At the HISS level, a regular Si–Si linkage near the (001) Si/SiO2 interface (model #2) (1.9 Å on the Si side of interface 1, site with 2 O and 2 Si bonded neighbours) (remark: one site in one model; one charge is only metastable; the same calculation in HSE06 missed its lab check) shows a transition level above valence band of Si (+2/+1) of -0.09 eV, a transition level above valence band of Si (+2/0) of -0.71 eV and a transition level above valence band of Si (+1/0) of -1.33 eV.